Calculated properties

formula	space group	system	functional	remark	result
Rb₂SrSn₂S₄	C2/m	-1% (001) biaxial strain	WC	-	electron effective mass m* 0.39 m₀
Al₄As₃Sb	P-4m2	-	r2SCAN	-	V/N 24.4 Å³ per atom
LaCoNb₂O₇Br	P4/mmm	-	PBEsol	-	electronic density of states near the Fermi level (within about 0.4 eV) 0.373 states/eV per atom; spin polarization near EF -63.52 %; maximum local spin moment 2.421 Bohr magnetons
Fe₂NiB₃	R32	-	r2SCAN	doubtful: the cell is unstable against strain in DFT	C11 251.3 GPa; C12 307.3 GPa; C13 222.4 GPa; C33 558.8 GPa; C44 191.3 GPa
Pb₂Sc₂S₃Po₂	P-3m1	-	rVV10	-	calculated density 6.809 g/cc; ⟨dNN⟩ 2.807 Å; unit-cell parameter a 3.820 Å; length of lattice vector c 19.66 Å; mean bond length between the Sc site and its 6 nearest neighbours 2.820 Å
RuCo2NiRh2Al6	Pmm2	-	PBEsol	-	V/N 12.3 Å³ per atom
TaP (tantalum monophosphide)	I4₁md	+1% uniaxial deformation along [001]	r²SCAN+rVV10	-	V/N 15.7 Å³ per atom
TaNb2Mo8	C2/m	+1% biaxial strain in the (001) plane	PET-OMat-S (machine-learned potential)	-	strain energy Es 3.216 meV atom⁻¹; ⟨σ∥⟩ (tension positive) 3.171 GPa
BiMoN3	Ama2	+2% uniaxial strain along [100], other dimensions held	PBEsol	-	directional harmonic mean hole mass ⟨1/mh*⟩⁻¹ 0.466 m₀; strain energy Es 4.815 meV atom⁻¹; uniaxial stress σ (positive in tension) 5.218 GPa
BeZnHg₃Te₅	Pm	-	HSE06	-	calculated VBM–CBM gap 0.79 eV
Ag₂Fe₂TiSe₆	P-31m	-	MACE-MPA-0 (machine-learned potential)	doubtful: it relaxed to a cell whose proportions differ from the given one's by over 8%; without LO-TO splitting	maximum zone-center phonon frequency (no LO-TO splitting) 199 1/cm
Mg₄Pd₃Cu	R-3m	-	r2SCAN	-	bulk modulus 96 GPa
CaRuCuSi₂	F222	F222 ordered phase	r2SCAN	-	electronic density of states near the Fermi level (within about 0.4 eV) 0.432 states/eV per atom; ΔE vs. I-4m2 order -32.80 meV atom⁻¹
Ta₃NbRu₄	I4/mmm	+1.6% uniaxial deformation along [110]	PET-MAD-S 1.6 (machine-learned potential)	-	V/N 15.9 Å³ per atom
Ta₂HfC	P6₃/mmc	P = 15 GPa	r2SCAN	-	electronic density of states near the Fermi level (within about 0.2 eV) 0.791 states/eV per atom
TeSe₂	P4₁2₁2	-	PBEsol	-	optical transition energy (median) 1.843 eV
RhNiCu₂Al₄	Immm	-	HSE06	-	calculated VBM–CBM gap 0.00 eV
MgNi₂O₄	Fd-3m	-	r2SCAN	-	formation energy from the elements -1.63 eV per atom
HfSiO₄ (hafnium(IV) silicate)	Cmmm	-1.2% (010) biaxial strain	LDA	-	electron effective mass m* 0.57 m₀
Cd₄HgS₄Te	Cm	-	MACE-MPA-0 (machine-learned potential)	-	formation energy from the elements -0.51 eV per atom
Sn₂CuTe₂F₂	P-4m2	-	PBEsol	-	V/N 21.1 Å³ per atom
ReB₃ (rhenium triboride)	R-3m	-	r2SCAN	-	V/N 9.1 Å³ per atom
RbPrMnS₄	P2₁/c	-	PBE	-	unit-cell parameter a 6.792 Å; unit-cell edge length b 6.447 Å; length of lattice vector c 18.25 Å; β (conventional cell) 107.0 degrees
Hf₂RuPdP₂	P-4m2	-	PBEsol	-	formation energy from the elements -0.81 eV per atom
W3ReMn8	P3m1	-	SCAN	-	reflectance (589 nm) 69.79 %; 589 nm refractive index 2.972; 589 nm extinction coefficient 4.856; 193 nm refractive index 1.001; 193 nm extinction coefficient 2.870
NaIn₃As₂Se₂	P-4m2	-	PET-MAD-S 1.6 (machine-learned potential)	-	V/N 29.5 Å³ per atom
ZrNbPt₁₂Sb₂	I4/mmm	-	PBEsol	-	V/N 16.1 Å³ per atom
Ni₇AlGe₂	I4/mmm	-	MACE-MPA-0 (machine-learned potential)	-	V/N 12.7 Å³ per atom
TiCuAl	Imma	-	PBEsol	-	electronic density of states near the Fermi level (within about 0.2 eV) 0.822 states/eV per atom; spin polarization near EF -17.19 %; maximum local spin moment 0.718 Bohr magnetons
Pt₆InAl	P4/mmm	-	SG4	-	electronic density of states near the Fermi level (within about 0.2 eV) 0.709 states/eV per atom
Li₂CdSiS₂Se₂	Cc	-0.75% (001) biaxial strain	PBEsol	-	electron effective mass m* 0.22 m₀
Hf3GeN	Cmcm	-	r2SCAN	-	V/N 16.0 Å³ per atom